Calculated properties

At the DFT (PBEsol) level, AgS4SrTa [P21/m] shows a formation energy from the elements of -1.05 eV/atom. At the r2SCAN meta-GGA level, CaNiRhSi2 [I-4m2] shows a formation energy from the elements of -0.82 eV/atom. According to DFT (PBEsol), As2O6Ra [P-31m] has a formation energy from the elements of -1.81 eV/atom. At the rev-vdW-DF2 level, S2Se6Sn2TaTi [Pm] shows a formation energy from the elements of -0.69 eV/atom.